bilayer of PtSSe (S-Pt-Se from the bottom) on H-MoTe2 with its upper layer shifted 7/12 of the cell's long diagonal from AbA AbC stacking, sites lettered from the bottom, anions in capitals, strained to a common lattice, AbA BcA is at 1/3 by r2SCAN+rVV10 (remark: not checked against measurements) => E_rel (reference: AbA BcA stacking) 27.32 meV per unit cell, interlayer distance between facing atomic planes 3.274 angstrom, potential step ΔV (upper minus lower vacuum) 445.0 mV
amorphous In-Ga-Zn oxide (In:Ga:Zn = 5:1:3), In atom (bonded to 5 O; 2.90 Å from the defect) at interstitial H (charge +1; as a hydroxyl; nearest metals Zn at 2.2 Å, Ga at 2.4 Å, In at 2.5 Å, In at 2.8 Å and In at 2.9 Å) by r2SCAN meta-GGA (remark: such values missed their lab check, which had only other elements; a learned potential made the glass) => ¹¹⁵In quadrupolar coupling constant C_Q 205 MHz, EFG asymmetry parameter η 0.50
gas-phase dissociative ionization e⁻ + V(O)Me2 → V(O)Me + CH3⁺ + 2 e⁻ by ωB97M-V//ωB97X-D3(BJ) (remark: not checked against measurements) => thermochemical threshold at 0 K 12.18 eV
Ru(0001) (clean surface), reaction BuSH → C4H9S* + H* (by C-H scission; BuSH = butanethiol), supercell area of 1.01 nm² by optB88-vdW//r2SCAN+rVV10 (remark: not checked against measurements) => energy of the adsorbed products relative to the separated reactants, with surface annealing -1.96 eV
Cu(111) (clean surface), Hf(NO3)4 adsorbed on a full inhibitor layer of acetylacetone (enol) (bound by Hacac → C5H7O2* + ½ H2; 2.7 per nm²), 1.48 nm² periodic slab, gas held at 10 Pa by transition-state theory on optB88-vdW//r2SCAN+rVV10 (remark: not checked against measurements; the inhibitors move aside, over an unknown barrier; with estimated vibrations) => log₁₀ of the equilibrium fractional surface coverage of the undissociated molecule at 250 °C, reactions excluded 0.0
substitutional Pt at the Ti site 1.0 Å below the Si-terminated C54-TiSi2(111) surface, a < b < c setting by rev-vdW-DF2 (remark: the clean surface is partly reconstructed) => perpendicular height of platinum measured from the outermost atoms of the clean surface -1.18 angstrom, displacement Δr of Pt from its nominal lattice site 0.24 angstrom, Pt–Si nearest-neighbour distance 2.46 angstrom, atoms-in-molecules (AIM) charge of platinum -1.32 e, Δr_max (host atoms) 0.25 angstrom
Cu2O(100) with 5.6 bridging OH/nm² (model of native copper oxide), reaction C4H12NSi* + H2O → C4H13NOSi + H* at a full inhibitor layer of bis(dimethylamino)dimethylsilane (bound by SiMe2(NMe2)2 + H* → SiC4H12N* + C2H7N; 1.4 per nm²), 1.43 nm² periodic slab, gas held at 10 Pa by transition-state theory on r2SCAN+rVV10 (remark: this method missed its lab check on layers' densities and losses; with estimated vibrations) => common logarithm of the net per-site reaction rate in s⁻¹ at 150 °C, competition from other reactions ignored -12.6, common logarithm of the net per-site reaction rate in s⁻¹ at 250 °C, competition from other reactions ignored -10.2, common logarithm of the net per-site reaction rate in s⁻¹ at 350 °C, competition from other reactions ignored -8.5, common logarithm of the net per-site reaction rate in s⁻¹ at 450 °C, competition from other reactions ignored -7.3
bare RuAl(110), Al atom (in AlCl2; bonded to 2 Cl, and to 2 Ru of the surface) of reacted AlCl3 (split into AlCl2 (on Ru) and Cl (on Al and Ru)), coverage 1.00 per nm² by PBEsol ΔSCF on r2SCAN+rVV10 geometries (remark: its lab check passed, but had no case like this; other products may be lower) => E_B(Al 2p3/2) − E_B(substrate Al 2p3/2) 1.62 eV
gaseous IrCp⁻, quartet, anion of: (cyclopentadienyl)iridium by ωB97X-D3(BJ) => zero-point energy 2.237 eV
interstitial O at the 104° (2 -3 5)/(-1 0 -1) asymmetric grain boundary in MnP-type NiSi, 156 sites prescreened with a machine-learned potential, this one at rank 49 from the most stable, 0.79 solute atoms per square nanometre by RPBE (remark: not checked against measurements; may depend on the cell's size) => segregation energy E_seg referenced to the lowest-energy site in bulk NiSi (negative = favorable) -0.86 eV
H-containing amorphous SiOCN (11 at.% H, simulated as Si40O40N18C10H14), reaction Si-O + HF → Si-F + H-O of one molecule with one Si-O bond, single representative site, bond length 1.63 Å, bond angle 126° at the leaving O, nearest neighbors 2 O, 1 N and 1 C for the attacked Si and 2 Si for the leaving O by r2SCAN on r2SCAN+rVV10 geometries (remark: the same calculation in r2SCAN+rVV10 missed its lab check on reaction energies; the glass is a bond-switching model; the attacked bond doesn't fully break) => E(product) − E(empty glass) − E(free molecule) 0.63 eV
H-covered 4H-SiC(000-1) with bilayer steps, apart from the reacting sites, reaction SiHCl3(g) → SiHCl2* + Cl* (dissociative adsorption) at two neighbouring atoms of a step's edge (bare Si and bare Si), surface supercell of 2.62 nm² by rev-vdW-DF2//r2SCAN+rVV10 (remark: r2SCAN+rVV10 missed its lab check on barriers; a lower path may exist; a spin crossing wasn't calculated; a structure isn't fully relaxed; its electronic state is in doubt) => TS energy vs. separated reactants -0.30 eV
OH-terminated amorphous SiO2 (4.1 OH nm⁻²), O atom (in a molecule with no bond to the surface; bonded to C; one of 2 alike) of intact adsorbed CoCp(CO)2, 0.69 nm⁻² coverage by PBEsol ΔSCF on r2SCAN+rVV10 geometries (remark: its lab check passed, but had no case like this; one small patch, and a learned potential made the glass; the surface is metastable, as it has a lower form) => O 1s core-level binding energy (CLBE, from the surface's pre-adsorption vacuum level, aligned to one measured peak) 538.76 eV, E_B(O 1s) − E_B(substrate O 1s) 0.60 eV
hydroxylated α-Al2O3(0001), with 15.3 bridging OH per nm², Ir atom (in C10H14IrO4; bonded to 3 O, and to 3 O of the surface) of the adsorbed product of the step O-H* + Ir(acac)3 → O-Ir(acac)2* + Hacac, coverage 0.73 per nm² by HSE06 ΔSCF on r2SCAN+rVV10 geometries (remark: not checked against measurements; the product may have lower forms; less sure for a transition metal in a compound) => core-level Ir 4f7/2 binding-energy shift (relative to Ir bonded to 6 O in gaseous Ir(acac)3) -0.68 eV
titanium diboride (P6/mmm), H bound to the Ti vacancy, hydrogen with 1 B in its first coordination shell by PBEsol on rescaled r2SCAN geometries (remark: not checked against measurements) => ZPE-uncorrected E_bind(H_i–vacancy) with attraction taken as positive 1.18 eV, energy released when the vacancy captures an interstitial H atom (positive if exothermic, with r²SCAN zero-point correction) 1.23 eV
isolated neutral Cr–Tl diatomic system, lowest-energy state found, with respect to the isolated atoms by scalar-relativistic LDA (remark: not checked against measurements) => interaction potential at an internuclear distance of 0.7 Å 764.0 eV, interaction potential at an internuclear distance of 0.8 Å 449.8 eV, interaction potential at an internuclear distance of 0.9 Å 277.3 eV
amorphous HfO2 surface with an OH density of 6.7 nm⁻², reaction [C6H6N]* + Ru(tmm)(CO)3 → [C6H6N]Ru(tmm)(CO)2* + CO (Ru(tmm)(CO)3 = tricarbonyl(trimethylenemethane)ruthenium) at a full inhibitor layer of aniline (bound by aniline + OH* → C6H6N* + H2O; 4.2 per nm²), less one molecule per cell,, supercell area of 1.19 nm² by HSE06-D3(BJ)//r2SCAN+rVV10 (remark: not checked against measurements; from a constrained structure, not a true saddle; one patch of a glass that a learned potential made) => apparent activation energy relative to the separated reactants 1.96 eV, transition-state energy relative to the adsorbed state 2.50 eV
AlHF2* → AlF2* + H* on Al/Rh-terminated RhAl(110) by r2SCAN+rVV10//rev-vdW-DF2 (remark: this method puts whole depositions too far uphill) => ΔE_r (each adsorbed species calculated separately) 0.04 eV
bare W(110), reaction OctPO3H2 → C8H18O3P* + H* (by C-H scission; OctPO3H2 = octylphosphonic acid), 1.48 nm² cell by rev-vdW-DF2//r2SCAN+rVV10 (remark: r2SCAN+rVV10 missed its lab check on barriers; crowded by its periodic images) => transition-state energy relative to the adsorbed state 0.78 eV, apparent activation energy relative to the separated reactants -1.35 eV
isolated neutral P–Lu diatomic system, for the lowest-energy unrestricted determinant found by scalar-relativistic r2SCAN => ⟨S^2⟩ at 2 Å separation 0.00, ⟨S^2⟩ at 2.2 Å separation 0.00
amorphous WO3 with an OH density of 4.1 nm⁻², as a model of native W oxide, reaction O-H* + Ru(tmm)(CO)3 → O-Ru(CO)3(tmm·H)* (Ru(tmm)(CO)3 = tricarbonyl(trimethylenemethane)ruthenium) at a full inhibitor layer of trimethoxy(propyl)silane (bound by Si(nPr)(OMe)3 + H* → SiC5H13O2* + CH4O; 2.0 per nm²), less one molecule per cell,, 1.46 nm² periodic slab, gas held at 10 Pa by transition-state theory on r2SCAN+rVV10 (remark: not checked against measurements; an unconfirmed saddle; one patch of a glass that a learned potential made; the product can fall back, so it assumes a further step that takes 1 s; with estimated vibrations) => common logarithm of the net per-site reaction rate in s⁻¹ at 150 °C, competition from other reactions ignored -7.8, common logarithm of the net per-site reaction rate in s⁻¹ at 250 °C, competition from other reactions ignored -9.0, common logarithm of the net per-site reaction rate in s⁻¹ at 350 °C, competition from other reactions ignored -9.8
Si(100)-2×1 fully covered by Br-Si-Si-Br dimers, one impact of a neutral 25 eV Ar atom, incident along the normal, aimed at a point 0.1 Å from the highest atom, which is Br, on a line that passes 0.10 Å from Br 2.1 Å above the top and 0.70 Å from Si at the top, slab at 0 K by r2SCAN molecular dynamics (remark: not checked against measurements; one trajectory, not a mean) => number of slab bonds that remain broken 0.00
polar orthorhombic (Pca21) HfO2 with In on 6.25% of the cation sites and compensating vacancies on 1.56% of the O sites, fully relaxed, one Hf30In2O63 SQS, uniform switching through the tetragonal P4_2/nmc structure by DFT (PBEsol) (remark: the same calculation in r2SCAN+rVV10 missed its lab check; real films switch at far lower fields) => forward intrinsic coercive field (maximum-slope estimate from the switching path) 16.2 MV/cm, backward intrinsic coercive field (maximum-slope estimate from the switching path) 16.0 MV/cm
reaction HF* → F* + H* on Si-terminated tetragonal MoSi2(112) precovered with 14.5 F per nm², A = 1.24 nm² by harmonic transition-state theory on RPBE//rev-vdW-DF2 (remark: the surface itself rearranges; the layer has a lower arrangement that the search missed; the layer rearranges into a higher form than its reference, and a lower one may exist; may include a further rebuilding of the surface) => 300 °C reverse rate constant per site at unit coverages, log10(k/s⁻¹) -2.6